## clean CoSi₂(111) surface with Si–Co–Si trilayer termination, Cl atom (bonded to Al, and to Si of the surface; one of 2 alike) of intact adsorbed AlCl3, adsorbed at an areal density of 0.91/nm²
RPBE ΔSCF on r2SCAN+rVV10 geometries results
remark: not checked against measurements
core-level Cl 2p3/2 binding-energy shift (relative to Cl bonded to Al in gaseous AlCl3, after adding the adsorbate-free surface's work function): -2.25 eV